DFT results

Within r2SCAN, the 12 O atoms (those within 4 Å of the defect) at an O vacancy (charge +2; the missing O was bonded to 2 In and 2 Zn; nearest metals Zn at 2.1 Å, In at 2.3 Å, In at 2.4 Å, Zn at 2.6 Å and Ga at 3.2 Å) in glassy InGaZnO4 (remark: not checked against measurements; a learned potential made the glass; without the cell's charged background, about 0.2 eV higher per unit of positive charge) is found to have an average O 1s XPS binding-energy shift (initial-state approximation, referenced to the same atoms without the defect) of 0.42 eV.